| compound | space group | case | method | remark | result |
|---|---|---|---|---|---|
| Li4NbFe3O12 | P2 | neutral Li-on-Fe antisite (site 3 of 3), 40-atom cell | DFT-PBEsol | not the ground state | net spin magnetisation per cell 13 μ_B; largest single-site spin moment (m_max) 2.134 μ_B |
| cubic Pd2Si | Fm-3m, #225 | - | LDA (VWN) | - | density of electronic states g(E) within roughly 0.4 eV on either side of the Fermi level 0.482 states/eV per atom |
| MgZr2Ti | P4/mmm | - | MACE-MPA-0 (machine-learned potential) | - | single-crystal elastic constant C44 63.66 GPa; Voigt-Reuss-Hill Poisson ratio ν_VRH 0.302; polycrystalline P-wave velocity 4.988 km/s; polycrystalline transverse sound velocity 2.658 km/s; Θ_D (elastic) 317.9 K |
| tetragonal CsRbBr2F2 | I4mm, #107 | (100) face, 8.3 Å thin film | r²SCAN+D3(BJ) | - | E_surf 0.3 J m⁻² |
| rhombohedral Mg2Pb2SnS5 | R3m, #160 | (11-20) face, 5.9 Å thin film | DFT-HSE06 | - | average nearest-neighbour interatomic distance 2.508 Å; film thickness (nucleus to nucleus) 4.341 Å; min. internuclear distance 2.352 Å |
| orthorhombic LaAuZn2Si | Imm2, #44 | - | SevenNet-0 (machine-learned potential) | - | bulk modulus B 87 GPa |
| tetragonal Zr3Fe | P4/mmm, #123 | (110) face, 6.8 Å thin film | DFT-r2SCAN | doubtful | net magnetization 0.2 μ_B/atom |
| orthorhombic WAlO4 | Cmmm, #65 | point defect Ag_W, sublattice concentration 1/4 | DFT-r2SCAN | doubtful: a missing or small moment may come from starting with too little spin, or none | substitution energy 5.2 eV |